{"compound": "PtRhCo8", "space_group": "P4/m, No. 83", "method": "r2SCAN", "formation energy [eV/atom]": -0.03}
{"compound": "ZrTi4S5Se5", "space_group": "P3m1, No. 156", "method": "r2SCAN", "remark": "doubtful: it includes the strain energy of another functional's geometry", "formation energy [eV/atom]": -1.45}
{"compound": "SrS3 (strontium trisulfide)", "space_group": "P-42_1m, No. 113", "method": "PBEsol", "formation energy [eV/atom]": -1.11}
{"compound": "ZnAgLiSiSe3Te", "space_group": "P1, No. 1", "method": "optB88-vdW", "formation energy [eV/atom]": -0.52}
{"compound": "Ti4CN3", "space_group": "Pmmm, No. 47", "method": "PBEsol", "remark": "doubtful: two programs disagree under PBEsol", "formation energy [eV/atom]": -1.72}
{"compound": "Al6TiSc", "space_group": "P-6m2, No. 187", "method": "optB86b-vdW", "formation energy [eV/atom]": -0.37}
{"compound": "AlCdPSe", "space_group": "R3m, No. 160", "method": "RPA@r2SCAN", "formation energy [eV/atom]": -0.72}
{"compound": "Cu2TiSi", "space_group": "F-43m, No. 216", "method": "LAK", "formation energy [eV/atom]": -0.12}
{"compound": "SnCuRuMg", "space_group": "F-43m, No. 216", "method": "r2SCAN", "formation energy [eV/atom]": -0.05}
{"compound": "ZrRuAl", "space_group": "P-62m", "method": "revTPSS", "remark": "doubtful: it includes the strain energy of another functional's geometry", "formation energy [eV/atom]": -0.60}
{"compound": "V2Ta3", "space_group": "I4/mmm, No. 139", "method": "HSE06", "formation energy [eV/atom]": 0.02}
{"compound": "LaNiAuGa", "space_group": "R3m", "method": "PBEsol", "formation energy [eV/atom]": -0.56}